Calculated properties

With LDA, we obtain for the (0 1 0) surface of ordered CuCl0.5Br0.5 (#26) (6.6 Å thick film) (remark: doubtful: it includes the strain energy of another functional's geometry) a surface energy σ of 0.1 J/m^2.

With PET-OMAD-S (machine-learned potential), we obtain for the (1 1 0) surface of chalcopyrite CdSiAs2 (4.2 Å thick film) a surface energy σ of 0.5 J/m^2.

Experiment gives Al2O3 (phase not stated) a mean surface energy of 0.905 J/m² (face). Calculations on the (001) surface of theta-Al2O3 (C2/m) (16.3 Å film) with LDA yield a surface energy σ of 1.9 J/m^2.

Calculations on the (0 0 1) surface of NiRuGeSi (#4) (14.3 Å thick film) with SevenNet-l3i5 (machine-learned potential) yield a surface energy σ of 1.2 J/m^2.

With PET-OMat-S (machine-learned potential), we obtain for the (0 0 1) surface of galena (PbS) (18.0 Å thick film) a surface energy σ of 0.1 J/m^2.

Calculations on the (1 1 1) surface of fcc Ru (6.5 Å thick film) with revPBE (remark: doubtful: it includes the strain energy of another functional's geometry) yield a surface energy σ of 2.1 J/m^2.

Calculations on the (010) surface of VRuO4 (P21/c) (7.1 Å film) with PBE (remark: doubtful: it includes the strain energy of another functional's geometry) yield a surface energy σ of 1.0 J/m^2.

Calculations on the (0 1 0) surface of SnCu2Ag (#11) (8.9 Å thick film) with PBE yield a surface energy σ of 0.7 J/m^2.

Calculations on the (1 1 0) surface of NiPtSi (#216) (5.8 Å thick film) with PBEsol yield a surface energy σ of 1.7 J/m^2.

With Stillinger-Weber (force field), we obtain for the (11-20) surface of Cd3SSeTe (#156) (8.8 Å thick film) a surface energy σ of 0.7 J/m^2.

Calculations on the (0 0 1) surface of Ni2Fe3 (#12) (16.5 Å thick film) with MACE-MPA-0 (machine-learned potential) yield a surface energy σ of 2.4 J/m^2.

With PBE, we obtain for the (1 1 0) surface of zinc-blende GaN (14.6 Å thick film) (remark: doubtful: it includes the strain energy of another functional's geometry) a surface energy σ of 1.9 J/m^2.

Calculations on the (1 0 0) surface of SnSrP (#129) (8.6 Å thick film) with r2SCAN (remark: doubtful: it includes the strain energy of another functional's geometry) yield a surface energy σ of 0.8 J/m^2.

Calculations on the (11-20) surface of ordered AlP0.5Sb0.5 (#160) (6.2 Å thick film) with LDA (remark: doubtful: it includes the strain energy of another functional's geometry) yield a surface energy σ of 0.8 J/m^2.

With PBE, we obtain for the (10-11) surface of AlCu (R-3m) (4.8 Å film) a surface energy σ of 1.0 J/m^2.

Calculations on the (111) surface of L12 AuCu3 (Pm-3m) (8.6 Å film) with PBEsol yield a surface energy σ of 1.4 J/m^2.

Calculations on the (11-20) surface of ordered In0.5Al0.5As0.5P0.5 (#156) (8.2 Å thick film) with r2SCAN yield a surface energy σ of 0.7 J/m^2.

With SevenNet-0 (machine-learned potential), we obtain for the (0 0 1) surface of monoclinic AlGaO3 (11.1 Å thick film) a surface energy σ of 1.1 J/m^2.

Calculations on the (1 1 0) surface of NbN (#109) (7.1 Å thick film) with rVV10 (remark: doubtful: it includes the strain energy of another functional's geometry) yield a surface energy σ of 2.9 J/m^2.

Calculations on the (1 0 0) surface of FeCo (#12) (16.9 Å thick film) with MACE-MPA-0 (machine-learned potential) yield a surface energy σ of 2.6 J/m^2.

Calculations on the (11-20) surface of ordered KCl0.5I0.5 (#166) (11.4 Å thick film) with LDA yield a surface energy σ of 0.3 J/m^2.

Calculations on the (11-20) surface of ordered InP0.5As0.5 (#160) (8.6 Å thick film) with r2SCAN (remark: doubtful: it includes the strain energy of another functional's geometry) yield a surface energy σ of 0.6 J/m^2.

With r2SCAN, we obtain for the (0 1 0) surface of InSc3YN5 (#44) (6.9 Å thick film) (remark: doubtful: it includes the strain energy of another functional's geometry) a surface energy σ of 1.1 J/m^2.

Measurements on the (110) surface of ZnTe (F-43m) find a surface energy of 0.56 J/m² ((110) face, fracture energy, fracture experiments). Calculations on the (1 1 0) surface of ZnTe (13.1 Å thick film) with SevenNet-l3i5 (machine-learned potential) yield a surface energy σ of 0.2 J/m^2.